{"compound": "Fe₂RuPb", "space_group": "Fm3̄m", "method": "DFT-LDA", "average DOS within approximately ±0.2 eV of the Fermi level [states/eV per atom]": 1.342, "average Fermi velocity [10⁵ m/s]": 2.424, "spin polarisation in the vicinity of the Fermi level [%]": -43.91, "maximum atom-resolved spin moment [Bohr magnetons]": 2.084}
{"compound": "VNbN₂", "space_group": "P3m1", "system": "at 10 GPa", "method": "MACE-MPA-0 (machine-learned potential)", "cell volume per atom [Å3/atom]": 11}